Simulation summary

Task: estimate the SCAN result for ZrPdNi2Si4 (space group Pm).
Answer: density of electronic states g(E) within roughly 0.4 eV on either side of the Fermi level 0.390 states/eV per atom

Task: estimate the PBEsol result for a (0001)-oriented Na3As-type Na3P surface (film thickness 8.8 Å).
Answer: E_surf 0.35 J m-2

Task: estimate the PBE result for a (11-20)-oriented HgGeSb2 surface (space group R3m) (film thickness 9.0 Å).
Answer: computed bandgap 0.00 eV

Q: What does HSE06@PBE give for a (110)-oriented MgZnHF3 surface (space group Cmcm) (film thickness 13.5 Å)?
A: The electron affinity (EA) is 2.09 eV.

Q: What does PET-OMat-S (machine-learned potential) give for ZnIn2 (space group I4/mcm)?
A: The formation enthalpy is 0.02 eV atom⁻¹.

Q: What does HSE06@PBE give for AlSiGeTaO8 (space group I-4m2)?
A: The computed bandgap is 5.83 eV.

Task: estimate the PBE+D3(BJ) result for a S(Mo)⁰ center in WMoSSe3 (space group P3m1) (24-atom simulation cell) (remark: doubtful: the moment doesn't fit the electron count, so bands are partly filled on this k-mesh).
Answer: cell spin magnetic moment 0.610 Bohr magnetons and maximum site-projected spin moment 0.061 Bohr magnetons

Task: estimate the r²SCAN+D3(BJ) result for a nanosheet of α-As2Te3 (space group C2/m) (layer count 2).
Answer: ionisation energy 4.83 eV

Task: estimate the PET-OMat-S (machine-learned potential) result for a (11-20)-oriented ordered In0.5Ga0.5As surface (space group P3m1) (film thickness 8.3 Å).
Answer: E_surf 0.39 J m-2

Q: What does LDA give for a (110)-oriented ordered MgS0.5Se0.5 surface (space group P4/mmm) (film thickness 13.3 Å) (remark: doubtful: it includes the strain energy of another functional's geometry)?
A: The E_surf is 0.56 J m-2.

Q: What does r2SCAN give for a V(Hf)⁰ center (site 1 of 3) in Hf3Ti3N4O6 (space group Cm) (48-atom simulation cell)?
A: The computed largest energy gap near the Fermi level is 1.069 eV and the computed electronic gap between occupied and empty levels is 0.030 eV.

Task: estimate the PBEsol result for a Mn(Ru) center (next to 1 Ge, 6 Ru and 6 Si) in ordered RuGe0.25Si0.75 (space group R3) (site fraction 1/16).
Answer: substitutional energy 0.49 eV

Q: What does r2SCAN give for a (010)-oriented PdTeSe surface (space group P2_1/c) (film thickness 6.4 Å)?
A: The density of electronic states g(E) within roughly 0.2 eV on either side of the Fermi level is 0.435 states/eV per atom.

Q: What does SevenNet-l3i5 (machine-learned potential) give for a (010)-oriented SnSi2Ge3 surface (space group Imm2) (18.2-Å-thick slab passivated with hydrogen)?
A: The surface energy referenced to the bulk and molecular H2 is 0.299 J m-2.

Q: What does r²SCAN+rVV10 give for a nanosheet of VCrP2Se8 (space group C2) (1-layer slab)?
A: The ionisation energy is 5.41 eV.

Task: estimate the PBE+D3(BJ) result for WMoTe4 (space group Cm) (remark: doubtful).
Answer: electron effective mass 0.46 mₑ